Simulation summary

ωB97X-D3(BJ) gives the reactant complex of the gas-phase ligand exchange Cu(acac)2 + SiH2I2 → Cu(acac)I + SiH2IOC(CH3)(CHC(CH3)(O)) (doublet; acac: acetylacetonate) a Si-O distance (bond that the reaction forms) of 3.07 Å and a Si-O Mayer bond order (bond that the reaction forms) of 0.04.